HSE06, with r2SCAN's spin-orbit correction run on rhombohedral In3Al2BiSb4 (R3m), wavelength: 980, thickness: 1000, diameter: 20, bias: 1, gap: HSE06, bands: hse06 finished: theoretical bandgap of the photodiode absorber = 0.49 eV
HSE06, with r2SCAN's spin-orbit correction run on rhombohedral ordered Hg0.5Cd0.5CO3 (R-3), wavelength: 248, thickness: 2000, diameter: 50, bias: 3, gap: HSE06, bands: semilocal finished: theoretical bandgap of the photodiode absorber = 3.33 eV
HSE06, with r2SCAN's spin-orbit correction run on orthorhombic lanthanum indate (Pnma), wavelength: 193, thickness: 2000, diameter: 80, bias: 5, gap: HSE06, bands: semilocal finished: theoretical bandgap of the photodiode absorber = 4.34 eV
HSE06, with r2SCAN's spin-orbit correction run on ZnAs2 (P21/c), wavelength: 850, thickness: 600, diameter: 5, bias: 1.2, gap: HSE06, bands: hse06 finished: theoretical bandgap of the photodiode absorber = 0.90 eV
HSE06, with r2SCAN's spin-orbit correction run on InTe (R3m), wavelength: 940, thickness: 600, diameter: 5, bias: 1.2, gap: HSE06, bands: hse06 finished: theoretical bandgap of the photodiode absorber = 0.91 eV
HSE06, with r2SCAN's spin-orbit correction run on tetragonal SrCa2PbSe4 (P4/mmm), wavelength: 980, thickness: 1000, diameter: 20, bias: 1, gap: HSE06, bands: hse06 finished: theoretical bandgap of the photodiode absorber = 0.49 eV
HSE06, with r2SCAN's spin-orbit correction run on cubic Cs2Sn2O3 (I213), wavelength: 355, thickness: 2000, diameter: 50, bias: 3, gap: HSE06, bands: semilocal finished: theoretical bandgap of the photodiode absorber = 2.05 eV
HSE06, with r2SCAN's spin-orbit correction run on LiAgCl2 (R-3m), wavelength: 193, thickness: 2000, diameter: 80, bias: 5, gap: HSE06, bands: semilocal finished: theoretical bandgap of the photodiode absorber = 4.08 eV
HSE06, with r2SCAN's spin-orbit correction run on trigonal ordered K0.5Li0.5ZnAs (P-3m1), wavelength: 630, thickness: 600, diameter: 10, bias: 0.5, gap: HSE06, bands: semilocal finished: theoretical bandgap of the photodiode absorber = 1.10 eV
HSE06, with r2SCAN's spin-orbit correction and a shift set by hand run on HgZn2Te3 (Imm2), wavelength: 670, thickness: 2500, diameter: 30, bias: 5, gap: HSE06, bands: semilocal, shift: 0.54 (remark: with an input set by hand) finished: theoretical bandgap of the photodiode absorber = 1.58 eV
HSE06, with r2SCAN's spin-orbit correction run on InGeAsS (R3m), wavelength: 580, thickness: 500, diameter: 5, bias: 0, gap: HSE06, bands: semilocal finished: theoretical bandgap of the photodiode absorber = 1.28 eV
HSE06, with r2SCAN's spin-orbit correction run on monoclinic Se2S (C2), wavelength: 580, thickness: 500, diameter: 5, bias: 0, gap: HSE06, bands: semilocal finished: theoretical bandgap of the photodiode absorber = 2.03 eV
HSE06, with r2SCAN's spin-orbit correction run on trigonal CaAs2O6 (P-31m), wavelength: 193, thickness: 2000, diameter: 80, bias: 5, gap: HSE06, bands: semilocal finished: theoretical bandgap of the photodiode absorber = 5.71 eV
HSE06, with r2SCAN's spin-orbit correction run on trigonal Ba3CaMg5Bi6 (P31m), wavelength: 980, thickness: 1000, diameter: 20, bias: 1, gap: HSE06, bands: hse06 finished: theoretical bandgap of the photodiode absorber = 0.61 eV
HSE06, with r2SCAN's spin-orbit correction and a shift set by hand run on monoclinic SrLaGaSnO6 (P21), wavelength: 248, thickness: 2000, diameter: 50, bias: 3, gap: HSE06, bands: semilocal, hole mobility: 10.6, shift: 0.28 (remark: with an input set by hand) finished: theoretical bandgap of the photodiode absorber = 4.67 eV